Q: What does r²SCAN give for an O atom (bonded to 3 In; 2.71 Å from the defect) at an O vacancy holding one H (charge -1; as H on metal; the missing O was bonded to 4 In; nearest metals In at 1.9 Å, In at 2.2 Å, In at 2.4 Å, In at 2.4 Å and In at 3.4 Å) in amorphous In2O3 (remark: not checked against measurements; a learned potential made the glass; it may ionize in a larger cell; metals trap two of the electrons, and in HSE06 such forms are almost never as stable as charge +1; includes a lasting rearrangement of the glass; without the cell's charged background, about 0.2 eV higher per unit of positive charge; with the core hole its sign may differ)?
A: The initial-state O 1s core-level binding energy shift relative to the O average in the defect-free film is -0.40 eV and the defect-induced initial-state shift in the O 1s binding energy of the same atom is 0.07 eV.